Simulation summary

When PbCd2S3 (I-4m2) is calculated with HSE06@PBE, the calculated electronic band gap is 1.9 eV.